Calculated properties

Compound & Space group & Functional & Overall uniaxial spin fraction at the conduction band minimum in r²SCAN [%] & Valley splitting Δ$_v$ of the valence band edge at the r²SCAN level [meV] \\
\hline
monoclinic SnCaLi$_2$GeTe$_4$ & Cm, No. 8 & r2SCAN with spin-orbit coupling & 82 & 0.000 \\